Computed values

r2SCAN on HSE06 geometries gives an aluminum vacancy (VAl) in theta-aluminium oxide (charge -1, spin 1, on the Al site with 4 O at a mean 1.77 Å, about C2h symmetry, nucleus: Al with 4 O at 1.75 to 1.80 Å, 4.33 Å from the atom with the most spin, mean of 4 alike) (remark: the isotropic part lacks core polarization) an isotropic ²⁷Al hyperfine coupling a of 0.34 MHz and an axial ²⁷Al hyperfine coupling b (A∥ = a + 2b) of 0.15 MHz.

PBEsol on HSE06 geometries predicts that aluminum on the silicon site (AlSi) in β-trisilicon tetranitride (charge 0, spin 1/2, about Cs symmetry, nucleus: Al with 4 N at 1.81 to 1.91 Å, part of the defect, 1.91 Å from the atom with the most spin) (remark: the isotropic part lacks core polarization) has an isotropic ²⁷Al hyperfine coupling a of -12.9 MHz and an axial ²⁷Al hyperfine coupling b (A∥ = a + 2b) of 0.33 MHz.

PBEsol on HSE06 geometries gives the hydrogen-carbon pair (H_i–C_N) in aluminium nitride (AlN) (charge +1, spin 1/2, about Cs symmetry, nucleus: Al with 3 N at 1.87 to 1.88 Å and 1 C at 2.00 Å, 2.0 Å from the atom with the most spin) (remark: the isotropic part lacks core polarization) an isotropic ²⁷Al hyperfine coupling a of -13.9 MHz and an axial ²⁷Al hyperfine coupling b (A∥ = a + 2b) of 0.01 MHz.

DD-PBE0 on HSE06 geometries gives Al on Ti's site in tetragonal SrTiO3 in I4/mcm (charge +1, spin 1, about C1 symmetry, nucleus: Al with 6 O at 1.87 to 1.94 Å, part of the defect, 1.94 Å from the atom with the most spin) (remark: some of the distortion may be the host's own; the isotropic part lacks core polarization) an isotropic ²⁷Al hyperfine coupling a of -17.0 MHz and an axial ²⁷Al hyperfine coupling b (A∥ = a + 2b) of -0.21 MHz.

PBEsol on HSE06 geometries predicts that the indium-aluminum pair (InSi–AlSi) in elemental silicon (Si) (charge -1, spin 1/2, about C3v symmetry, nucleus: Al with 3 Si at 2.39 to 2.40 Å and 1 In at 2.71 Å, part of the defect and with the most spin) (remark: the isotropic part lacks core polarization) has an isotropic ²⁷Al hyperfine coupling a of 41.8 MHz and an axial ²⁷Al hyperfine coupling b (A∥ = a + 2b) of 26.0 MHz.

DD-PBE0 on HSE06 geometries predicts that aluminum on the silicon site (AlSi) in hafnium orthosilicate (HfSiO4) in I4_1/amd, tetragonal (charge 0, spin 1/2, about Cs symmetry, nucleus: Al with 4 O at 1.70 to 1.82 Å, part of the defect, 1.82 Å from the atom with the most spin) (remark: a lower, rearranged state exists; the isotropic part lacks core polarization) has an isotropic ²⁷Al hyperfine coupling a of -21.6 MHz and an axial ²⁷Al hyperfine coupling b (A∥ = a + 2b) of 1.47 MHz.